{"compound": "AlH(CH3)2Br on Al-terminated γ-TiAl(110)", "method": "RPBE//rev-vdW-DF2", "remark": "the same calculation in rev-vdW-DF2 missed its lab check; a bond is so stretched that an adsorbate may be little more than its pieces; some starts fell apart, so it may be short-lived", "formation energy (against Al(s), HBr(g), CH4(g) and H2(g)) [eV]": -0.12}
{"compound": "H-terminated Si(100)-(2×1) (one H per dimer atom)", "system": "etch step (*Si)2(*SiH)SnH + F2(g) → (*Si)(*SiH)SnHF + *SiF (F2 breaking the Sn-Si back bond; Sn in place of the reacting Si atom), simulation box with 1.18 nm² in-plane area", "method": "r²SCAN+rVV10", "remark": "not checked against measurements", "reaction energy (from the separated reactants to the product) [eV]": -6.24}
{"compound": "gaseous RuF3", "system": "name: ruthenium trifluoride", "method": "ωB97M-V without VV10//ωB97X-D3(BJ)", "remark": "not checked against measurements", "mean static electronic polarizability [Å³]": 5.25}
{"compound": "bare Cu(111) surface", "system": "ordered monolayer of the carboxylic acid C7H5F9O2 (R-COOH → RCOO* + ½ H2, R = 1H,1H,2H,2H-perfluorohexyl), 3.64 × 10¹⁴ molecules/cm², 2 per cell", "method": "optB88-vdW on rev-vdW-DF2 geometries", "remark": "not checked against measurements", "reaction energy per molecule (from the uncoated surface and the gas, negative if favourable) [eV]": -1.36}
{"compound": "quartz (silicon dioxide)", "space_group": "P3_221, #154", "system": "H in an interstitial position neighboring B substituting for Si (H(i)–B(Si)), spin-polarized, total moment 1 μB at charge state -1 and 0 μB at charge state -2", "method": "HISS", "remark": "one charge is never the lowest (negative U); it has rearranged away from the named sites; the pair isn't bound at some charges; such values missed their lab check", "relaxation energy (charge -1, from the geometry of charge -2) [eV]": 2.90, "relaxation energy (charge -2, from the geometry of charge -1) [eV]": 2.94}
{"compound": "gas-phase dissociative ionization e⁻ + tBuBr → CH3CBrCH3 + CH3⁺ + 2 e⁻", "system": "parent molecule: tert-butyl bromide", "method": "PBE0-D3(BJ)//ωB97X-D3(BJ)", "thermochemical threshold energy at 0 K [eV]": 13.53}
{"compound": "a bilayer of MoSSe (S-Mo-Se from the bottom) on MoSe2 in AbA BaB stacking", "system": "sites lettered from the bottom, anions in capitals, strained to a common lattice", "method": "rev-vdW-DF2", "remark": "not checked against measurements", "electrostatic potential step (vacuum above minus below) [mV]": 629.0, "interlayer shear mode of rigid layers [cm-1]": 18.6, "interlayer breathing mode of rigid layers [cm-1]": 33.2}
{"compound": "VSi2 (vanadium disilicide)", "space_group": "P6_222, #180", "system": "(20-21) slab, outer planes as cut: VSi2/Si/VSi/VSi2 at depths of 0.0/0.6/0.7/1.3 Å", "method": "rev-vdW-DF2", "remark": "not checked against measurements", "work function [eV]": 4.34, "experiment": "VSi2 (P6222): work function 3.2 eV (298 K)"}
{"compound": "(2×2)-O/Ru(0001) (0.25 ML, hcp hollow)", "system": "N atom (bonded to 2 C and Sn; one of 2 alike) of intact adsorbed Sn(NMe2)4, adsorbed at an areal density of 0.99/nm²", "method": "r²SCAN ΔSCF on r²SCAN+rVV10 geometries", "remark": "not checked against measurements; at best metastable, as a reacted form is lower; a bond of the surface opens", "core-level N 1s binding-energy shift (relative to N bonded to 2 C and Sn in gaseous Sn(NMe2)4, after adding the adsorbate-free surface's work function) [eV]": -1.12, "initial-state part of the N 1s shift (relative to N bonded to 2 C and Sn in gaseous Sn(NMe2)4, after adding the adsorbate-free surface's work function) [eV]": 0.74, "final-state (screening) part of the N 1s shift (relative to N bonded to 2 C and Sn in gaseous Sn(NMe2)4, after adding the adsorbate-free surface's work function) [eV]": -1.86}
{"compound": "LuIr3B2", "space_group": "P6/mmm, #191", "system": "at the r2SCAN equilibrium geometry", "method": "HSE06 hybrid DFT", "product ρλ of resistivity and mean free path (constant mean free path, along a) [×10⁻¹⁶ Ω m²]": 26.2, "product ρλ of resistivity and mean free path (constant mean free path, along c) [×10⁻¹⁶ Ω m²]": 12.2, "product ρλ of resistivity and mean free path (constant mean free path, from the conductivity's mean over directions) [×10⁻¹⁶ Ω m²]": 18.9}
{"compound": "amorphous In-Ga-Zn-O (In:Ga:Zn = 1:3:6)", "system": "O atom (bonded to 2 Ga and 1 Zn; to 2 Ga and 2 Zn without the defect; 2.80 Å from the defect) at an O vacancy (charge 0; the missing O was bonded to 1 Ga and 2 Zn; nearest metals Ga at 1.5 Å, Zn at 1.6 Å, Zn at 2.6 Å, Ga at 2.9 Å and Zn at 3.7 Å)", "method": "r2SCAN meta-GGA", "remark": "such values missed their lab check; a learned potential made the glass; includes a lasting rearrangement of the glass", "quadrupole coupling C_Q of ¹⁷O [MHz]": 4.20, "field-gradient asymmetry η": 0.55}
{"compound": "F in place of one Nb atom 4.6 Å below the Nb(110) surface", "system": "F relaxes off the site", "method": "rev-vdW-DF2", "height of F above the clean surface's top atoms [Å]": -4.61, "displacement of F from the lattice site [Å]": 1.24, "distance from F to the nearest Nb [Å]": 2.25, "Bader charge of F [e]": -0.83, "largest displacement of a host atom [Å]": 0.21}
{"compound": "isolated slab of 6 cation layers cleaved from bulk brookite TiO2 parallel to (100)", "system": "indexed in a 9.2 × 5.4 × 5.1 Å basis, double-sided NH3 adsorption, 1 per side per 28 Å² cell", "method": "r²SCAN+rVV10", "remark": "not checked against measurements", "mean bond length in cation layer 1 (counted from the surface, mean of both faces) [Å]": 1.895, "mean bond length in cation layer 2 (counted from the surface, mean of both faces) [Å]": 1.940, "mean bond length in cation layer 3 (counted from the surface, mean of both faces) [Å]": 1.944}
{"compound": "gas-phase ion-pair dissociation e⁻ + SiOBr → SiO⁺ + Br⁻ + e⁻", "method": "B2GP-PLYP-D3(BJ)//ωB97X-D3(BJ)", "remark": "not checked against measurements", "thermochemical threshold energy at 0 K [eV]": 9.59}
{"compound": "Cl on O's site in amorphous In-Ga-Zn oxide (In:Ga:Zn = 2:1:2)", "system": "charge -1, as a chloride ion, with two electrons trapped near it, with Cl bonded to Zn at 2.35 Å, Ga at 2.45 Å, Zn at 2.53 Å, In at 2.82 Å", "method": "r2SCAN meta-GGA", "remark": "a learned potential made the glass; in a larger cell the conduction band may take its electrons", "highest harmonic wavenumber of the defect's atoms, with the host held [cm-1]": 238, "Bader charge of that Cl [e]": -0.67}
{"compound": "gaseous tert-butanethiol (tBuSH)", "system": "C atom (bonded to 3 H and C; one of 3 alike), molecule in isolation", "method": "PBEsol ΔSCF on r²SCAN+rVV10 geometries", "core-level C 1s binding energy (from the vacuum level, calibrated to one measured line) [eV]": 290.61, "core-level C 1s binding-energy shift (relative to C bonded to 4 H in gaseous CH4) [eV]": -0.23}